DFT results

With r²SCAN, we obtain for Ca₂MgSn₉ (P4/mmm, No. 123) a volume-normalised absorption cross-section of a small spherical particle in water over 400–700 nm of 8.4 μm²/μm³ and a volume-normalised absorption cross-section of a small spherical particle in water over 700–1350 nm of 1.4 μm²/μm³.